* As2 Au1 Ge1 [C2/m], at 20 GPa: PET-OMAD-S (machine-learned potential) (remark: doubtful: it relaxed to a cell whose proportions differ from the given one's by over 8%) lowest optical phonon at the zone centre (negative if imaginary) 50.56 cm⁻¹
* Ta2Mo3 [Fmmm]: GGA-PBEsol lowest optical phonon at the zone centre (negative if imaginary) 81.60 cm⁻¹
* Al1 Cu1 Rh2 [P4/mmm]: GGA-PBEsol lowest optical phonon at the zone centre (negative if imaginary) 95.94 cm⁻¹, resistivity from phonons at 300 K (in the basal plane) 15.35 μΩ cm, resistivity from phonons at 300 K (along c) 13.13 μΩ cm, electron-phonon coupling constant λ 0.284, electrons' mean free path at 300 K 6.729 nm
* ordered ZnSe<sub>0.25</sub>Te<sub>0.75</sub> [Amm2]: r²SCAN lowest optical phonon at the zone centre (negative if imaginary) 44.76 cm⁻¹, mean lattice thermal conductivity at 300 K 11.34 W/(m K), mean lattice thermal conductivity at 300 K with a single isotope of each element 11.78 W/(m K)
* S2 Se4 Ti1 Zr2 [C2/m], +2.25% biaxial strain in the (010) plane, other dimensions held: r2SCAN+D3(BJ) lowest optical phonon at the zone centre (negative if imaginary) -45.10 cm⁻¹
* NbRuSi [P-6m2], +1% biaxial strain in the (10-10) plane: r²SCAN lowest optical phonon at the zone centre (negative if imaginary) 125.0 cm⁻¹
* TiNBr [R-3m], -2% uniaxial strain along [11-20]: optB88-vdW lowest optical phonon at the zone centre (negative if imaginary) 79.99 cm⁻¹
* ordered SnS<sub>1.5</sub>Se<sub>0.5</sub> [P-3m1]: r2SCAN+D3(BJ) lowest optical phonon at the zone centre (negative if imaginary) 71.02 cm⁻¹
* Al1 Cu1 Ga1 Ni1 [F-43m]: GGA-PBEsol lowest optical phonon at the zone centre (negative if imaginary) 134.6 cm⁻¹, electron-phonon coupling constant λ 0.343, electrons' mean free path at 300 K 15.35 nm
* Hf3 N4 [Fd-3m]: r²SCAN lowest optical phonon at the zone centre (negative if imaginary) 64.47 cm⁻¹
* Cu2CdGeS2Se2 [Fmm2]: PET-MAD-S 1.6 (machine-learned potential) lowest optical phonon at the zone centre (negative if imaginary) 48.99 cm⁻¹, mean lattice thermal conductivity at 300 K 3.081 W/(m K), mean lattice thermal conductivity at 300 K with a single isotope of each element 3.108 W/(m K)
* Al5 W1 [R32]: EAM (force field) (remark: doubtful: it relaxed to a cell whose proportions differ from the given one's by over 8%) lowest optical phonon at the zone centre (negative if imaginary) 72.87 cm⁻¹